FeIr7 (#139), Pt replacing Fe, 1 in 4 / DFT-r2SCAN (remark: doubtful: it includes the strain energy of another functional's geometry) / substitution energy 0.9 eV
IGZO (#160), Sc replacing Zn, 1 in 4 / DFT (LDA) (remark: doubtful: it includes the strain energy of another functional's geometry) / substitution energy -4.2 eV
Al4PAs3 (Pmn21), Be substituting for Al (site 3 of 4), 1 in 16 / DFT-PBEsol / substitution energy 1.4 eV
LaTi2Rh2 (#139), Lu replacing La, 1 in 5 / DFT-PBEsol / substitution energy 0.0 eV
Sc2C (P-3m1), Cd substituting for Sc, 1 in 18 / TM (remark: doubtful: it includes the strain energy of another functional's geometry) / substitution energy 1.4 eV
stannite copper zinc germanium selenide, As replacing Se, 1 in 16 / PET-OMat-S (machine-learned potential) / substitution energy 0.9 eV
HgIn2Se2Te2 (#5), Ga replacing In (site 1 of 2), 1 in 10 / DFT-PBEsol / substitution energy -0.1 eV
Cd5ZnS4Se2 (Pmm2), Hg substituting for Cd (next to 2 S and 2 Se), 1 in 20 / DFT-r2SCAN / substitution energy 1.1 eV